Calculated properties

r²SCAN+U predicts that Zn₂FeTaO₆ (P2₁/m, no. 11) has an energy above hull of 85 meV/atom, a density of 7.38 g/cm³ and a formation energy with spin-orbit coupling of -2.155 eV/atom.

DFT (r2SCAN) gives TaNiAu₂ (P4mm, no. 99) a resistivity times mean free path along worst axis of 14.4 ×10⁻¹⁶ Ω m².

DFT (r2SCAN) gives EuH₂P₂O₇ (C2/c, no. 15) a site moments (Eu) of 6.75 μB.

r²SCAN+rVV10 shifted to the HSE06 gap gives C₈H₅ClN₂O (P2₁/c, no. 14) a refractive index at 589 nm (at 8° from a) of 1.88, a refractive index at 589 nm (along b) of 2.11 and a refractive index at 589 nm (nearly perpendicular to the ab plane) of 2.19.

DFT (r2SCAN) predicts that Fe₂MnSi (P4/mmm, no. 123) has a computed band gap of 0.0 eV.

DFT (r2SCAN) gives V₁₂Pt₃Al (Pmmm, no. 47) a volume of 14 Å³/atom.

r²SCAN+U gives Mn3Cr3V2O16 (P1) a magnetic moment of 0.7 μB/atom.

r²SCAN+rVV10 predicts that Y₄Te₃Se (Cmmm, no. 65) has a states at the Fermi level per eV per atom of its element (Y 4d) of 0.71, a states at the Fermi level per eV per atom of its element (Te 5s) of 0.006, a states at the Fermi level per eV per atom of its element (Te 5p) of 0.064 and a states at the Fermi level per eV per atom of its element (Se 4p) of 0.033.